DFT results

Within r2SCAN, Sb substituting for Cd (site 2 of 2) in Cd2HgZn3Se6 in P3m1 (12.5% Sb) (remark: doubtful: the moment doesn't fit the electron count, so bands are partly filled on this k-mesh) is found to have a cell spin magnetic moment of 0.778 μB and a highest spin moment of any atom of 0.246 μB.

Within PBEsol, a free-standing 2D crystal of WTe2 is found to have an EA of 3.5 eV.

Within LDA, Ag3CdHg2P3S12 in C2, no. 5 (remark: doubtful: it includes the strain energy of another functional's geometry) is found to have an alloy formation enthalpy from the I-4 parent compounds AgHgPS4 and AgCdPS4 of -0.191 meV atom⁻¹.

Within r2SCAN+D4, an antimony-on-tellurium substitution (Sb_{Te}) in MgCdSTe in Pmm2, no. 25 (1/8 substitution) is found to have a cell spin magnetic moment of 1 μB and a highest spin moment of any atom of 0.297 μB.